compound & symmetry & case & functional & remark & result \\
\hline
ordered InSe$_{0.5}$S$_{0.5}$ & - & two-dimensional structure & DFT-PBEsol & - & ionization energy 6.19 eV \\
(010)-oriented ordered Zr$_{0.5}$Ti$_{0.5}$Si$_{0.5}$Ge$_{0.5}$ surface & Pm, No. 6 & 5.5 Å thick & vdW-DF3-opt2 & doubtful: it includes the strain energy of another functional's geometry & surface energy γ 1.86 J/m2 \\
Ni7GaP2 & I4/mmm & (100) surface, 7.2 Å film & MACE-MPA-0 (machine-learned potential) & - & surface energy γ 1.78 J/m2 \\
Zr$_{2}$Ti$_{2}$CrN$_{5}$ & I4/mmm, No. 139 & neutral Zr monovacancy, 50-atom host supercell, chemical potentials taken from the elemental phases & r2SCAN+rVV10 & - & E$_{form}$ 3.62 eV \\
CsSrF$_{3}$ & P4/mbm, No. 127 & - & r2SCAN+D4 & - & calculated largest eigenvalue gap in the neighborhood of the Fermi level 7.223 eV; calculated occupied-unoccupied gap 7.223 eV \\
Tl2MnCl2Br4 & I4/mmm & (101) surface, 11.4 Å film & DFT-r2SCAN & - & surface energy γ 0.08 J/m2 \\
(100)-oriented Y$_{4}$CoAg surface & C2/c, No. 15 & 4.1 Å thick & PBEsol+DMFT & - & highest long-lived on-site d-electron moment in the paramagnetic (PM) phase 0.149 Bohr magnetons; largest instantaneous d-shell magnetic moment 1.385 Bohr magnetons; mass enhancement m*/m 1.056 \\
InAlSe2 & R3m & (11-20) surface, 3.7 Å film & r2SCAN-L & - & electron affinity χ 4.65 eV \\